compound, method, result
SiO₂(110) [I-42d]/orthorhombic NaAlF₄(010) heterojunction, r²SCAN+rVV10 with HSE06 band edges, valence band offset (SiO₂ relative to NaAlF₄) 0.553 eV; conduction band offset (SiO₂ relative to NaAlF₄) -0.913 eV
cubic FeS₂(100)/tetragonal Cu₂CdSnS₄(001) heterojunction, r²SCAN+rVV10 with HSE06 band edges, valence band offset (FeS₂ relative to Cu₂CdSnS₄) -0.624 eV; conduction band offset (FeS₂ relative to Cu₂CdSnS₄) 0.545 eV
R3m InSe(0001) on F-43m AlAs(111)A, r²SCAN+rVV10 with HSE06 band edges, valence band offset (InSe relative to AlAs) -1.11 eV; conduction band offset (InSe relative to AlAs) -1.96 eV
F-43m BP(110) on P42/mnm SnO2(110), r²SCAN+rVV10 with HSE06 band edges, valence band offset (BP relative to SnO₂) 2.42 eV; conduction band offset (BP relative to SnO₂) 1.52 eV